Simulation summary

Within r²SCAN with HSE06's shift, a-Hf0.47Sr0.33Al0.1Si0.1O0.986N0.423 (remark: a learned potential made the glass) is found to have a calculated Tauc gap energy ET of 3.87 eV and an index of refraction at 633 nm of 2.039.
Within r²SCAN+rVV10, amorphous 48.1In2O3·44.4SiO2·7.4ZnO (remark: a learned potential made the glass) is found to have a ρ of 5.546 g/cc, a tensile modulus of 97.2 GPa, a mean coordination of the cations of 5.05, an average bond length d_avg of 2.023 angstrom and a formation energy of -2.18 eV atom⁻¹.
amorphous 86SiO2·10.4MgO·3.6Al2O3 was studied in r²SCAN+rVV10 (remark: a learned potential made the glass), where its ρ equals 2.322 g/cc, its tensile modulus equals 68.2 GPa, its mean coordination of the cations equals 4.03, its average bond length d_avg equals 1.674 angstrom and its formation energy equals -2.96 eV atom⁻¹.
a-Ge11.5As47Se36.5S5 was studied in r²SCAN+D3 (remark: a learned potential made the glass), where its formation energy equals -0.0248 eV atom⁻¹.
amorphous 81SiO2·15.5Al2O3·3.6P2O5 was studied in r²SCAN+rVV10 (remark: a learned potential made the glass), where its ρ equals 2.306 g/cc, its tensile modulus equals 72.6 GPa, its mean coordination of the cations equals 4.03, its average bond length d_avg equals 1.651 angstrom and its formation energy equals -2.95 eV atom⁻¹.
Within DFT-r2SCAN, amorphous 64.9SiO2·30.4CaO·4.7B2O3 (remark: a learned potential made the glass) is found to have a static k value of 6.68.
Within DFT-r2SCAN, Ni54Cu21Ta13Co12 amorphous alloy (remark: a learned potential made the glass) is found to have a ρ of 10.63 g/cc, a mean coordination of 12.3, an average bond length d_avg of 2.548 angstrom and a formation energy of 0.0213 eV atom⁻¹.
a-Al0.82Hf0.12Si0.06O1.06N0.353 was studied in DFT-r2SCAN (remark: a learned potential made the glass), where its static k value equals 10.2.
a-Si76H24 (at.%, 2.329 g/cm3) was studied in r²SCAN with HSE06's shift (remark: a learned potential made the glass; this method failed a lab check: refractive index), where its index of refraction at 633 nm equals 3.873.
amorphous 25.6Al2O3·40ZnO·18.4P2O5·16B2O3 was studied in DFT-r2SCAN (remark: a learned potential made the glass), where its static k value equals 6.61.
a-(In2O3)0.852(WO3)0.148 was studied in r²SCAN with HSE06's shift (remark: a learned potential made the glass), where its calculated Tauc gap energy ET equals 2.60 eV and its index of refraction at 633 nm equals 2.150.
amorphous 50.4In2O3·28.6MgO·21.1WO3 was studied in DFT-r2SCAN (remark: a learned potential made the glass), where its static k value equals 17.2.
Within r²SCAN+rVV10, a-Si0.87Ca0.13O0.695N0.783 (remark: a learned potential made the glass) is found to have a ρ of 2.834 g/cc, a tensile modulus of 152 GPa, a mean coordination of the cations of 4.31, an average bond length d_avg of 1.843 angstrom and a formation energy of -1.96 eV atom⁻¹.
amorphous 45.6ZrO2·43.3HfO2·11.1Nb2O5 was studied in r²SCAN+rVV10 (remark: a learned potential made the glass), where its ρ equals 6.812 g/cc, its tensile modulus equals 131 GPa, its mean coordination of the cations equals 6.40, its average bond length d_avg equals 2.096 angstrom and its formation energy equals -3.50 eV atom⁻¹.
Within DFT-r2SCAN, amorphous Fe60Nb20Si20 (remark: a learned potential made the glass) is found to have a ρ of 7.298 g/cc, a mean coordination of 12.4, an average bond length d_avg of 2.653 angstrom and a formation energy of -0.0808 eV atom⁻¹.
Within DFT-r2SCAN, amorphous 48.2Al2O3·30.4B2O3·21.4SiO2 (remark: a learned potential made the glass) is found to have a static k value of 6.17.
Within r²SCAN with HSE06's shift, a-Ge40Te27S33 (remark: a learned potential made the glass; this method failed a lab check: Tauc gap, between like materials) is found to have a calculated Tauc gap energy ET of 0.889 eV.
Within r²SCAN with HSE06's shift, a-Al0.64Zr0.29Si0.07O1.061N0.413 (remark: a learned potential made the glass) is found to have a calculated Tauc gap energy ET of 3.89 eV and an index of refraction at 633 nm of 2.004.
amorphous 86.4HfO2·10.2Y2O3·3.4La2O3 was studied in r²SCAN with HSE06's shift (remark: a learned potential made the glass), where its calculated Tauc gap energy ET equals 5.54 eV and its index of refraction at 633 nm equals 2.086.
amorphous 39.5SnO2·19In2O3·17Al2O3·24.5ZnO was studied in r²SCAN with HSE06's shift (remark: a learned potential made the glass), where its index of refraction at 633 nm equals 1.967.
a-SnZnInOx (Sn:Zn:In = 58:30:12) was studied in r²SCAN+rVV10 (remark: a learned potential made the glass), where its ρ equals 6.435 g/cc, its tensile modulus equals 116 GPa, its mean coordination of the cations equals 5.38, its average bond length d_avg equals 2.064 angstrom and its formation energy equals -1.72 eV atom⁻¹.
amorphous Al51La34Ta15 oxide was studied in r²SCAN with HSE06's shift (remark: a learned potential made the glass), where its calculated Tauc gap energy ET equals 5.40 eV and its index of refraction at 633 nm equals 1.886.
Within r²SCAN+rVV10, a-Hf0.76Al0.14Si0.05Zr0.05O1.11N0.547 (remark: a learned potential made the glass) is found to have a ρ of 8.734 g/cc, a tensile modulus of 165 GPa, a mean coordination of the cations of 5.80, an average bond length d_avg of 2.086 angstrom and a formation energy of -2.91 eV atom⁻¹.
amorphous 75SnO2·21.9Al2O3·3.1In2O3 was studied in DFT-r2SCAN (remark: a learned potential made the glass), where its static k value equals 12.9.
Within r²SCAN with HSE06's shift, amorphous 82.4SiO2·7Y2O3·10.7MgO (remark: a learned potential made the glass) is found to have a calculated Tauc gap energy ET of 6.66 eV and an index of refraction at 633 nm of 1.566.
amorphous Ge40Sb11Se49 was studied in r²SCAN with HSE06's shift (remark: a learned potential made the glass; this method failed a lab check: Tauc gap, between like materials), where its calculated Tauc gap energy ET equals 0.887 eV.
Within r²SCAN+rVV10, a-Ag5Ge50Te45 (remark: a learned potential made the glass) is found to have a ρ of 5.670 g/cc, a tensile modulus of 33.8 GPa, a mean coordination of 3.34, an average bond length d_avg of 2.695 angstrom and a formation energy of 0.0857 eV atom⁻¹.
a-(ZrO2)0.54(TiO2)0.29(SiO2)0.17 was studied in DFT-r2SCAN (remark: a learned potential made the glass), where its static k value equals 20.0.
a-Ge14As27S59 was studied in DFT-HSE06 (remark: a learned potential made the glass), where its calculated band gap excluding tail states equals 2.65 eV.
Within DFT-r2SCAN, amorphous Ge70Si30 oxide (remark: a learned potential made the glass) is found to have a static k value of 5.30.
a-Ge23Sb11Se66 was studied in r²SCAN with HSE06's shift (remark: a learned potential made the glass; this method failed a lab check: Tauc gap, between like materials), where its calculated Tauc gap energy ET equals 1.68 eV.
a-Ga13Ag9Se78 was studied in r²SCAN+rVV10 (remark: a learned potential made the glass), where its ρ equals 4.898 g/cc, its tensile modulus equals 21.3 GPa, its average bond length d_avg equals 2.479 angstrom and its formation energy equals -0.133 eV atom⁻¹.